DFT results

| Formula | Symmetry | Functional | Result |
|---|---|---|---|
| Cs$_4$Ca$_3$As$_2$S$_2$(1 0 0) | No. 66 | r2SCAN+rVV10 | E$_{vac}$ − E$_{VBM}$ (semilocal DFT) 2.58 eV; electron affinity at the semilocal level 0.21 eV |
| LaAcO$_3$ | No. 156 | DFT-r2SCAN | E$_f$ -3.63 eV per atom |